First-principles data

orthorhombic Ba2CoO6Sb (Amm2)
functional: r2SCAN+U
remark: the crystal is unstable
energy to give off O2: 1.34 eV per molecule

rhombohedral NiO6Pb2Zn (R3)
functional: r2SCAN+U
remark: the crystal is unstable
energy to give off O2: -0.45 eV per molecule

triclinic Bi11O42Te4W4Y (P1)
functional: r2SCAN+U
remark: the crystal is unstable
energy to give off O2: 0.88 eV per molecule

orthorhombic Ag3NaO4 (Pmmm)
functional: r2SCAN
remark: the crystal is unstable
energy to give off O2: 0.27 eV per molecule

rhombohedral AgCuO2 (R-3m)
functional: r2SCAN
energy to give off O2: 0.99 eV per molecule
mass that the first step gives off as O2: 5.2 %

Sr6MgFe2WO14 (C2)
functional: r2SCAN+U
remark: the crystal is unstable
energy to give off O2: 1.77 eV per molecule

cubic CaCo4Cu3O12 (Im-3)
functional: r2SCAN
remark: the crystal is unstable
energy to give off O2: -0.38 eV per molecule

orthorhombic O5PaV (Pba2)
functional: r2SCAN
energy to give off O2: 3.46 eV per molecule
mass that the first step gives off as O2: 1.5 %

rhombohedral CoNa2O6Te (R3)
functional: r2SCAN+U
remark: the crystal is unstable
energy to give off O2: -0.21 eV per molecule

rhombohedral IrNa2NiO6 (R3)
functional: r2SCAN+U
remark: the crystal is unstable
energy to give off O2: -1.90 eV per molecule

monoclinic HfLu3O12V4 (P2_1/m), species: O2
functional: r2SCAN
energy to give off O2: 8.57 eV per molecule
mass that the first step gives off as O2: 1.5 %

tetragonal Na4O5Pt (I4/m)
functional: r2SCAN
remark: the crystal is unstable
energy to give off O2: -0.52 eV per molecule

triclinic Bi7O24Te2W2Y (P1)
functional: r2SCAN+U
remark: the crystal is unstable
energy to give off O2: -3.07 eV per molecule

rhombohedral CoK2O12Te3 (R-3m)
functional: r2SCAN+U
energy to give off O2: 0.17 eV per molecule
mass that the first step gives off as O2: 2.2 %

CoGeTeO6 (Cm)
functional: r2SCAN+U
remark: the crystal is unstable
energy to give off O2: 1.72 eV per molecule

monoclinic O6TaTi2 (C2/m)
functional: r2SCAN+U
remark: the crystal is unstable
energy to give off O2: 5.33 eV per molecule

triclinic Fe13O30Ti7 (P1)
functional: r2SCAN+U
remark: the crystal is unstable
energy to give off O2: 2.06 eV per molecule

rhombohedral O6TeW (R-3)
functional: r2SCAN+U
remark: the crystal is unstable
energy to give off O2: 0.58 eV per molecule

rhombohedral HgO28Ru8Tl7 (R-3m)
functional: r2SCAN
energy to give off O2: 0.97 eV per molecule
mass that the first step gives off as O2: 0.5 %

Ba2LaCu2TaO9 (P4/mmm)
functional: r2SCAN
remark: the crystal is unstable
energy to give off O2: 0.55 eV per molecule

monoclinic As2O7W (P2_1/c)
functional: r2SCAN+U
remark: the crystal is unstable
energy to give off O2: 1.05 eV per molecule

Ni4Nb2O9 (Pbcn)
functional: r2SCAN+U
remark: the crystal is unstable
energy to give off O2: 4.81 eV per molecule

tetragonal IrKO4 (I4_1/a)
functional: r2SCAN
remark: the crystal is unstable
energy to give off O2: -1.17 eV per molecule

K8Bi3Pa5O24 (P4/m)
functional: r2SCAN
remark: the crystal is unstable
energy to give off O2: 0.90 eV per molecule

cubic Ni3O8V2 (P4_332), species: O2
functional: HSE06
energy to give off O2: 3.65 eV per molecule
mass that the first step gives off as O2: 6.6 %

triclinic O33Sn8W8 (P1)
functional: r2SCAN+U
remark: the crystal is unstable
energy to give off O2: 3.88 eV per molecule

Sr2CuPaO6 (P21/c)
functional: r2SCAN
remark: the crystal is unstable
energy to give off O2: -1.31 eV per molecule